DFT results

IrNi (R$\bar{3}$m) / r²SCAN / room-temperature resistivity: 9.9 μΩ·cm
Sc6Sn2C (P-3m1), on the lattice of Sc6Sn2O / GGA-PBEsol / room-temperature resistivity: 68.7 μΩ·cm
AuIn$_{2}$Pd$_{5}$ (I4/mmm) / GGA-PBEsol / room-temperature resistivity: 10.5 μΩ·cm
cubic CZr$_{2}$ (Fd$\bar{3}$m) / r²SCAN / room-temperature resistivity: 20.7 μΩ·cm
Mo$_{2}$Nb$_{3}$Rh (P4/mmm) / r²SCAN / room-temperature resistivity: 22.9 μΩ·cm
GaNbPd (P6$_{3}$/mmc) / r²SCAN / room-temperature resistivity: 34.4 μΩ·cm
alpha-CTa$_{2}$ (P$\bar{3}$m1) / r²SCAN / room-temperature resistivity: 13.9 μΩ·cm; vs measured: resistivity 49 μΩ cm (293 K)
HfRu$_{3}$Sc$_{2}$Si$_{3}$ (Amm2) / GGA-PBEsol / room-temperature resistivity: 42.6 μΩ·cm
LuN$_{2}$Zr (R$\bar{3}$m) / r²SCAN / room-temperature resistivity: 14.4 μΩ·cm
Cu$_{2}$Ge$_{4}$HfTi (P4mm) / r²SCAN / room-temperature resistivity: 28.4 μΩ·cm
CN$_{2}$Ta$_{2}$W (Pm) / GGA-PBEsol / room-temperature resistivity: 16.1 μΩ·cm
CaPt$_{3}$Si (I4mm) / r²SCAN / room-temperature resistivity: 17.4 μΩ·cm
Lu2SnN (R-3m) / r²SCAN / room-temperature resistivity: 22.2 μΩ·cm
Mg5Cu (P-62m) / r²SCAN / room-temperature resistivity: 6.2 μΩ·cm
rock-salt ZrN (Fm-3m), -3% biaxial strain in the (111) plane / r²SCAN / room-temperature resistivity: 13.2 μΩ·cm; vs measured: unstrained ZrN (rock-salt, Fm-3m): resistivity 13.6 μΩ cm (bulk, approximate)
ScTaB2 (Amm2) / r²SCAN / room-temperature resistivity: 23.3 μΩ·cm
ScZn2Al (P4/mmm) / GGA-PBEsol / room-temperature resistivity: 14.6 μΩ·cm
ZrMo2N (P4/nmm) / GGA-PBEsol / room-temperature resistivity: 24.8 μΩ·cm
RuPt7 (Fm-3m) / r²SCAN / room-temperature resistivity: 22.5 μΩ·cm
ZrRhPtIn (I-4m2) / r²SCAN (remark: doubtful) / room-temperature resistivity: 31.2 μΩ·cm
GePd$_{2}$Y$_{2}$ (Immm) / GGA-PBEsol / room-temperature resistivity: 55.8 μΩ·cm
MnP-type NiSi (Pnma), +0.75% uniaxial strain along [010] / r²SCAN / room-temperature resistivity: 8.9 μΩ·cm; vs measured: unstrained NiSi (Pnma): resistivity 14 μΩ cm
MgY2Al7 (P-4m2) / r²SCAN / room-temperature resistivity: 38.8 μΩ·cm
CN$_{2}$V$_{6}$ (P312), on the lattice of Ta6CN2 / GGA-PBEsol / room-temperature resistivity: 100.1 μΩ·cm
Al$_{2}$Cu (P2$_{1}$/m) / r²SCAN / room-temperature resistivity: 5.8 μΩ·cm; vs measured: Al2Cu (I4/mcm): resistivity 6 μΩ cm
MgRh2In (Fm-3m), on the lattice of MgNi2In / r²SCAN / room-temperature resistivity: 3.0 μΩ·cm
C$_{2}$MoN$_{2}$Ti$_{3}$ (Cmmm) / r²SCAN / room-temperature resistivity: 33.1 μΩ·cm
CaRhGeSi2 (I4mm), on the lattice of SrRhGeSi2 / r²SCAN / room-temperature resistivity: 45.7 μΩ·cm
SiZr$_{2}$ (P6$_{3}$/mmc) / r²SCAN (remark: doubtful) / room-temperature resistivity: 40.7 μΩ·cm; vs measured: SiZr2 (tetragonal, I4/mcm): resistivity 49.4 μΩ cm
ZrAuIn (P63/mmc) / r²SCAN / room-temperature resistivity: 37.0 μΩ·cm
CuMo (P2$_{1}$/m) / r²SCAN / room-temperature resistivity: 12.3 μΩ·cm
Hf$_{3}$N$_{6}$Nb$_{2}$Zr (P$\bar{6}$m2) / GGA-PBEsol / room-temperature resistivity: 37.9 μΩ·cm